AlGa2N3 (Cmcm, #63)
functional: rev-vdW-DF2
me*: 0.21 m0

ordered Pb4CdS2.5Te2.5 (Cm, #8), ε_[100] = +2%, uniaxial
functional: DFT (r2SCAN)
me*: 0.30 m0

PbSiC2 (P3m1, #156)
functional: DFT (PBEsol)
remark: doubtful
me*: 0.49 m0

PbZnSe2 (R3m)
functional: DFT (PBE)
me*: 0.48 m0

ordered ZnS0.8Se0.2 (R3m, #160)
functional: DFT (PBE)
me*: 0.15 m0

ordered KCl0.6Br0.4 (R-3m, #166), under +3.6% shear between [0001] and [11-20]
functional: DFT (PBEsol)
me*: 0.41 m0

ordered GeTe0.5Se0.5 (Pmc2_1, #26)
functional: GLLB-SC
me*: 0.26 m0

SnZnSe2 (P3m1, #156)
functional: DFT (PBEsol)
me*: 0.38 m0

beta-ZrNCl
functional: DFT (LDA)
me*: 0.86 m0

ordered In0.875Al0.125P0.875As0.125 (Pm, #6), (001) plane strained biaxially by +1.5%
functional: DFT (PBEsol)
me*: 0.05 m0

ordered PbHf0.5Zr0.5O3 (P4mm, #99), (100) plane strained biaxially by +2%
functional: DFT (PBE)
me*: 0.33 m0

InAlO3 (R3c, #161), ε_biax = +1% in the (11-20) plane, all other strains zero
functional: BLYP+D3
me*: 0.29 m0

HfSiC2 (P6_3mc, #186)
functional: DFT (PBEsol)
me*: 0.31 m0

Li3AsO4 (Pmn2_1, #31)
functional: DFT (PBE)
me*: 0.61 m0

MgCdZn2S4 (P3m1), +1.5% uniaxial strain along [11-20]
functional: PBE+D3(BJ)
me*: 0.18 m0

AgAuS (Cmcm, #63)
functional: optB88-vdW
remark: doubtful: it relaxed to a cell whose proportions differ from the given one's by over 8%
me*: 0.09 m0

ordered W0.5Mo0.5SSe (P3m1, #156), under 2 GPa pressure
functional: GLLB-SC
me*: 0.52 m0

WMo2S6 (P3m1, #156), ε_[11-20] = +1%, uniaxial
functional: GFN1-xTB (tight binding)
remark: doubtful: it relaxed to a cell whose proportions differ from the given one's by over 8%
me*: 0.83 m0

KTaO3 (Pm-3m)
functional: rVV10
me*: 0.41 m0
experimental value: electron mass 0.8 m_e (perovskite, density-of-states, Seebeck coefficient)

SbAsTa2O8 (P1, #1)
functional: GLLB-SC
me*: 1.77 m0

SnS2 (Fd-3m), +1.5% biaxial strain in the (001) plane
functional: DFT (PBE)
me*: 0.46 m0

K2SnCl6 (Fm-3m, #225), ε_[110] = -1.2%, uniaxial
functional: DFT (r2SCAN)
me*: 0.40 m0

ordered Ba0.5Ca0.5ZrO3 (Cmmm, #65)
functional: DFT (r2SCAN)
me*: 0.54 m0

Ga2AlPAs2 (P3m1, #156)
functional: SCAN
me*: 0.08 m0

KLaHfTiO6 (F-43m), at 6 GPa
functional: DFT (PBEsol)
me*: 0.58 m0

YGaAl2N4 (Cm, #8)
functional: r2SCAN+rVV10
me*: 0.26 m0

InSc2AlSe6 (R3)
functional: DFT (PBEsol)
me*: 0.55 m0

14H-SiC
functional: WC
me*: 0.44 m0
experimental value: SiC (phase not stated): electron mass 0.6 m_e

Hf2ZrSi3N8 (P1, #1), (010) plane strained biaxially by -1%
functional: optB88-vdW
me*: 1.13 m0

ordered Sn0.5Ge0.5O2 (Pmn2_1, #31)
functional: DFT (PBEsol)
me*: 0.19 m0

HfGeO4 (P-4m2, #115)
functional: AM05
me*: 0.24 m0

hexagonal InGaO3 (P63/mmc), -3% biaxial strain in the (11-20) plane
functional: GLLB-SC
me*: 0.28 m0